tetragonal PuPaGe2O8 (I-4m2, no. 119); DFT-r2SCAN; μ_Pa: 0.15 μ_B; μ_Pu: 4.29 μ_B
tetragonal cobalt nickel indium carbide CoNi2InC (P4/mmm, no. 123); DFT-r2SCAN; μ_Co: 1.19 μ_B; μ_Ni: 0.10 μ_B; μ_C: 0.03 μ_B
monoclinic silver manganese iodide AgMn5I12 (C2/m, no. 12); r2SCAN+U+rVV10; μ_Ag: -0.14 μ_B
monoclinic rubidium lithium rhodium oxide Rb2Li2RhO4 (C2/m, no. 12); DFT-r2SCAN; μ_Rh: 0.55 μ_B
triclinic C13H13ClCuN2O3 (P-1, no. 2); r2SCAN+rVV10; μ_Cu: 0.65 μ_B; μ_Cl: 0.07 μ_B
trigonal sodium barium molybdenum fluoride NaBaMoF6 (P312, no. 149); r2SCAN+U; μ_Mo: 1.76 μ_B; μ_F: 0.03 μ_B
tetragonal Ti-Ni-Ga compound Ti2Ni9Ga (P4/mmm, no. 123); DFT-r2SCAN; μ_Ti: -0.05 μ_B
KCeGeS4 (P21); r2SCAN+rVV10; μ_Ce: 1.00 μ_B
triclinic C12H10Cl2CuN2O5 (P-1, no. 2); r2SCAN+rVV10; μ_Cu: 0.61 μ_B
Mn3Pd3Au2 (Cmmm); DFT-r2SCAN; μ_Au: 0.06 μ_B
monoclinic magnesium iridium chloride MgIrCl6 (C2, no. 5); r2SCAN+rVV10; μ_Ir: 0.47 μ_B
tetragonal Fe-Au-Al compound Fe2AuAl (P4mm, no. 99); DFT-r2SCAN; μ_Au: 0.04 μ_B; μ_Al: -0.07 μ_B
monoclinic lithium lead protactinium sulfide Li2Pb3PaS6 (C2/m, no. 12); DFT-r2SCAN; μ_Pa: 0.94 μ_B
Ti3Ni2IrGa3 (P-62m); DFT-r2SCAN; μ_Ti: 0.27 μ_B; μ_Ni: 0.23 μ_B; μ_Ir: 0.03 μ_B
CeMn2SnO6 (R3); r2SCAN+U; μ_Ce: 0.05 μ_B
tetragonal Ti-Ta-Mn compound Ti4TaMn5 (P4/mmm, no. 123); DFT-r2SCAN; μ_Ta: -0.17 μ_B
rhombohedral actinium plutonium oxide Ac6PuO12 (R-3, no. 148); r2SCAN+U; μ_Pu: 2.22 μ_B
monoclinic Fe-Ni-Ir compound FeNi4Ir2 (C2/m, no. 12); DFT-r2SCAN; μ_Fe: 3.12 μ_B; μ_Ir: 0.60 μ_B
tetragonal Ti-Ni-Ru compound TiNi2Ru (P4/mmm, no. 123); DFT-r2SCAN; μ_Ti: -0.19 μ_B; μ_Ni: 0.50 μ_B; μ_Ru: 0.58 μ_B
KCeCoF6 (P-31c); r2SCAN+U; μ_Ce: 0.94 μ_B; μ_Co: 2.65 μ_B
trigonal lanthanum yttrium neptunium oxide LaYNpO6 (P-31c, no. 163); r2SCAN+U; μ_Np: 1.05 μ_B; μ_O: -0.05 μ_B
CoNi2 (Cmcm); DFT-r2SCAN; μ_Co: 2.03 μ_B
rhombohedral barium rhodium iridium oxide Ba2Rh3IrO12 (R3m, no. 160); DFT-r2SCAN; μ_Rh: 0.70 μ_B; μ_Ir: -0.40 μ_B
tetragonal calcium lanthanum indium nitride Ca2LaInN (P4/mmm, no. 123); r2SCAN+rVV10; μ_La: 0.03 μ_B; μ_In: 0.17 μ_B
rhombohedral calcium bismuth iron oxide CaBiFe2O6 (R3, no. 146); r2SCAN+U; μ_Bi: 0.09 μ_B
trigonal VCeSbO6 (P-31c, no. 163); r2SCAN+U; μ_Ce: 0.28 μ_B; μ_V: 1.39 μ_B
tetragonal Ti-Co-Ga compound TiCo2Ga5 (I4/mmm, no. 139); DFT-r2SCAN; μ_Ti: 0.18 μ_B; μ_Co: 0.32 μ_B
cubic strontium gallium fluoride SrGaF6 (Fm-3m, no. 225); DFT-r2SCAN; μ_F: 0.16 μ_B
tetragonal nickel chromium nitride NiCrN2 (I-42d, no. 122); DFT-r2SCAN; μ_Ni: 1.22 μ_B; μ_Cr: -1.42 μ_B; μ_N: 0.23 μ_B
tetragonal Ta-Mn-Fe compound Ta3Mn2Fe (P4/mmm, no. 123); DFT-r2SCAN; μ_Mn: -0.07 μ_B; μ_Fe: 1.45 μ_B
tetragonal cerium cobalt silicide CeCo2Si2 (I4/mmm, no. 139); DFT-r2SCAN; μ_Ce: -0.69 μ_B; μ_Co: 0.73 μ_B
Tl3MgPu2S6 (C2/m); r2SCAN+rVV10; μ_Pu: 4.38 μ_B